{"compound": "Hf(NH3)Cp2 adsorbed on Hf/N-terminated HfN(100)", "method": "r2SCAN+rVV10//rev-vdW-DF2", "remark": "the same calculation in rev-vdW-DF2 missed its lab check; some starts fell apart, so it may be short-lived", "formation energy referenced to solid Hf and gas-phase CH4, NH3 and H2 [eV]": 8.83}
{"compound": "SiH2Cl adsorbed on the CH3-precovered Si-terminated TaSi2(10-12) surface (7.9 CH3/nm²)", "system": "1.53 nm² cell", "method": "optB88-vdW//rev-vdW-DF2", "remark": "the same calculation in rev-vdW-DF2 missed its lab check on clean surfaces; the surface itself rearranges; the layer has a lower arrangement that the search missed", "E_form (ref. SiH4(g), HCl(g), H2(g)) [eV]": -1.37, "adsorption energy difference from the bare surface (positive if weaker) [eV]": 0.21}
{"compound": "Al(dmap) adsorbed on Al/Ni-terminated NiAl(110) precovered with 3.2 Al(CH3) per nm²", "system": "0.94 nm² cell, dmap: 1-dimethylamino-2-propoxide", "method": "r2SCAN+rVV10//rev-vdW-DF2", "remark": "the same calculation in rev-vdW-DF2 missed its lab check on clean surfaces", "formation energy w.r.t. Al(s) + CH4(g) + H2O(g) + NH3(g) + H2(g) [eV]": 2.17, "adsorption energy difference from the bare surface (positive if weaker) [eV]": -0.09}
{"compound": "V_Si near the interface in SiO2/4H-SiC model 3, with SiO2 on both polar faces", "system": "3.2 Å into the 4H-SiC from interface 1, the Si face, (0001), of 4H-SiC against SiO2, at a site bonded to 4 C, Fermi level at the VBM of 4H-SiC, against Si", "method": "HISS", "remark": "one site in one model; the defect moves or rebonds away from this site; a broken-symmetry spin state; not checked against measurements", "ΔEf, charge state 0 [eV]": 7.83}
{"compound": "Ru(cyclo[CCHCHCHCHCH]) adsorbate on the Al/Ru-terminated RuAl(110) slab", "method": "rev-vdW-DF2", "remark": "this method missed its lab check; an adsorbate's ring lies on the surface, and has nearly left its metal", "energy of formation from Ru(s), CH4(g) and H2(g) [eV]": 6.08}
{"compound": "OH adsorbed on the Mo(321) surface precovered with 6.3 × 10^14 I atoms/cm²", "system": "1.11 nm² cell", "method": "optB88-vdW//rev-vdW-DF2", "remark": "the same calculation in rev-vdW-DF2 missed its lab check on clean surfaces", "formation energy referenced to gas-phase H2O and H2 [eV]": -1.24, "adsorption energy difference from the bare surface (positive if weaker) [eV]": 0.62}
{"compound": "HCO(ads) on Ru(10-15) with an initial acetylacetonate coverage of 1.8 per nm²", "system": "1.69 nm² cell, acac: acetylacetonate", "method": "optB88-vdW//rev-vdW-DF2", "remark": "the same calculation in rev-vdW-DF2 missed its lab check on clean surfaces", "E_form (ref. CH4(g), H2O(g), H2(g)) [eV]": 0.60}
{"compound": "SiH2F adsorbed on the Pt (111) facet", "method": "RPBE//rev-vdW-DF2", "remark": "the same calculation in rev-vdW-DF2 missed its lab check", "E_form (ref. HF(g), SiH4(g), H2(g)) [eV]": -1.81}